Computed values

Q: What does r2SCAN+U give for the radium titanium molybdenum oxide Ra₂TiMoO₆ in I4/mmm, tetragonal?
A: The crystallographic density D_x is 8.37 g/cm³ and the energy above the lowest-energy combination of other phases is 9 meV atom⁻¹.